Mg7Ru2O9 (space group P-31m) / r2SCAN / shear modulus: 109 GPa / Young's modulus: 273 GPa
β-HfMo2O8 (space group C2/c) / r2SCAN / shear modulus: 48 GPa / Young's modulus: 126 GPa
RaSnO3 (space group P63/mmc) / r2SCAN+rVV10 / shear modulus: 77 GPa / Young's modulus: 195 GPa
Sc3HfC2 (space group P-3m1) / r2SCAN / shear modulus: 62 GPa / Young's modulus: 153 GPa